Simulation summary

InGa<sub>3</sub>AsSb<sub>3</sub> [Pmm2], with the lattice vectors of InAl<sub>3</sub>AsSb<sub>3</sub>
functional: HSE06
calculated band gap: 0.43 eV

Co6BGa2 [P-62m], spins ferromagnetic
functional: AM05
remark: doubtful: it includes the strain energy of another functional's geometry
formation energy: -0.18 eV atom⁻¹

C<sub>2</sub>H<sub>8</sub>MnN<sub>2</sub>O<sub>4</sub>Te<sub>2</sub> [P2<sub>1</sub>/c], 8 GPa
functional: r2SCAN
average electron effective mass: 0.61 mₑ

Ca<sub>5</sub>MnSe<sub>6</sub> [C2/m]
functional: PBEsol
remark: doubtful
m<sub>h</sub>* (harmonic average over directions): 1.101 mₑ

Fe2AlGe [Pmmm], P4/mmm order with 33% unlike pairs
functional: PBEsol
density: 7.675 g/cm^3
average nearest-neighbor distance ⟨d<sub>NN</sub>⟩: 2.442 Å

Pb<sub>5</sub>HgSe<sub>6</sub> [C2/m], (001)-plane biaxial strain: -0.75%
functional: r2SCAN
calculated direct band gap: 1.035 eV

B8P6SbAs [Amm2], -2.4% uniaxial strain along [001]
functional: r2SCAN
m<sub>h</sub>* (harmonic average over directions): 0.308 mₑ
strain-induced change in total energy: 6.883 meV per atom
stress along the uniaxial loading direction (positive for tension): -7.133 GPa

Pt<sub>2</sub>NiAl<sub>3</sub> [Ibam]
functional: HSE06
calculated band gap: 0.00 eV

HfMoSe3Te [P3m1]
functional: vdW-DF2
atomic volume: 27.4 Å3/atom

MoCo<sub>2</sub>NiSi<sub>5</sub> [Cm], uniaxial [001] strain of -0.5%
functional: GFN1-xTB (tight binding)
atomic volume: 14.8 Å3/atom

H<sub>4</sub>NI [P4/nmm]
functional: PET-OMAD-S+D3(BJ) (machine-learned potential)
atomic volume: 12.2 Å3/atom

Au5Sn [R32], +3% biaxial strain in the (0001) plane, other dimensions held
functional: r2SCAN
average nearest-neighbor distance ⟨d<sub>NN</sub>⟩: 2.960 Å
distance from gold to the closest atom in its first coordination shell: 2.950 Å
d<sub>max</sub> from Au to its first coordination shell: 3.095 Å